r2SCAN+D3(BJ) gives ReMoS4 (P-3m1, no. 164) (under an applied pressure of 1 GPa) a theoretical band gap of 0.00 eV.